First-principles data

Compound	Space group	Functional	Remark	E_f [eV/atom]
CrFeCoPb	F-43m	SCAN	doubtful: it includes the strain energy of another functional's geometry	0.48